Calculated properties

Within BEEF-vdW, the MoNb$_2$HfC$_4$(010) surface (C2/m, No. 12) (t$_{film}$ = 7.9 Å) (remark: doubtful: it includes the strain energy of another functional's geometry) is found to have a surface energy of 3.02 J/m2.

Within r²SCAN+D3(BJ), the (001) surface of Cu2HfSSe2 (C2/m) (19.9 Å film) (remark: doubtful: it includes the strain energy of another functional's geometry) is found to have a surface energy of 0.61 J/m2.

The (110) surface of TaW2Mo4 (I4mm) (11.1 Å film) was studied in vdW-DF2 (remark: doubtful: it includes the strain energy of another functional's geometry), where its surface energy equals 2.48 J/m2.

Within DFT-PBEsol, the (100) surface of WPd2 (Immm) (6.9 Å film) is found to have a surface energy of 2.79 J/m2.